First-principles data

DFT-PBEsol predicts that a 2D form of MoS2 (molybdenum disulphide) has an electron effective mass of 0.46 electron masses.
DFT-PBEsol predicts that InAl4P5 (R3m) has an electron effective mass of 0.34 electron masses.
PW91 predicts that Na2HgO2 (I4/mmm) has an electron effective mass of 0.55 electron masses.
SCAN gives HgBe5Te6 (Cm) an electron effective mass of 0.32 electron masses.
MS2 gives NaTaSeS (P-6m2) an electron effective mass of 0.48 electron masses.
DFT-PBEsol gives low clinoenstatite magnesium metasilicate (-0.8% biaxial strain in the (010) plane) an electron effective mass of 0.42 electron masses.
optB88-vdW predicts that AlNbC2 (P6_3mc) has an electron effective mass of 0.33 electron masses.
mBJ gives Sc3InO6 (R3) an electron effective mass of 2.45 electron masses.
DFT-PBEsol predicts that BaGa2ZrO6 (R32) has an electron effective mass of 0.62 electron masses.
LAK gives ScInGaN3 (Cm) an electron effective mass of 0.23 electron masses.
TPSS gives TeMoO6 (I4/m) an electron effective mass of 0.34 electron masses.
DFT-PBE predicts that In5Al3N8 (P3m1) (+1.6% biaxial strain in the (0001) plane) has an electron effective mass of 0.08 electron masses.
GLLB-SC gives W3MoS2Se6 (P3m1) (+1.6% biaxial strain in the (0001) plane, other dimensions held) an electron effective mass of 0.66 electron masses.
rev-vdW-DF2 predicts that MoCl6 (Im-3m) has an electron effective mass of 2.14 electron masses.
DFT-PBEsol gives Y2InGaO6 (P-6m2) (-2% biaxial strain in the (0001) plane) an electron effective mass of 0.38 electron masses.
DFT-PBEsol predicts that Sr2TiSnO6 (P4/mmm) (at 2 GPa) (remark: doubtful) has an electron effective mass of 0.63 electron masses.
DFT-PBEsol predicts that AgLuS2 (R-3m) (on the lattice of KLuS2) has an electron effective mass of 0.18 electron masses.
GFN1-xTB (tight binding) gives WMo3S4Se4 (Pm) (+2% biaxial strain in the (001) plane, other dimensions held) (remark: doubtful: it relaxed to a cell whose proportions differ from the given one's by over 8%) an electron effective mass of 0.83 electron masses.
GFN1-xTB (tight binding) predicts that B2NP (Pmm2) (at 1 GPa) (remark: doubtful) has an electron effective mass of 0.51 electron masses.
GLLB-SC gives Tl3AsS3 (R3m) (at 0.5 GPa) an electron effective mass of 0.36 electron masses.
DFT-r2SCAN predicts that BaSrZr2O6 (Pmm2) has an electron effective mass of 0.59 electron masses.
DFT-PBE predicts that Ba3ZrSn2O9 (Cmmm) (-1.5% biaxial strain in the (001) plane) has an electron effective mass of 0.30 electron masses.
DFT-PBE gives ZrSi2C3 (P3m1) (on the lattice of TiSi2C3) an electron effective mass of 0.54 electron masses.
optB88-vdW predicts that In2GaAlS5O (Cm) has an electron effective mass of 0.17 electron masses.
PBE+D3(BJ) gives Se (selenium) (P3_121) (+0.5% uniaxial strain along [0001]) an electron effective mass of 0.09 electron masses.
DFT-PBEsol gives MgCrO4 (magnesium chromate) (Cmcm) (+1% uniaxial strain along [001]) an electron effective mass of 2.66 electron masses.
DFT-r2SCAN predicts that BaAl2TiO6 (I-42m) has an electron effective mass of 1.53 electron masses.
DFT-PBE predicts that TlGaSeTe (Amm2) has an electron effective mass of 0.40 electron masses.
DFT-PBEsol gives Zn8S5Se3 (P3m1) (+2% uniaxial strain along [1-100], other dimensions held) an electron effective mass of 0.14 electron masses.
DFT-PBE gives SrNb2O6 (P4/mmm) (remark: doubtful) an electron effective mass of 0.41 electron masses.
RPBE+D3 predicts that CdZnGe2O6 (R3) has an electron effective mass of 0.20 electron masses.
DFT-PBEsol gives WMoO6 (P2_1) (-2% biaxial strain in the (001) plane) (remark: doubtful) an electron effective mass of 0.34 electron masses.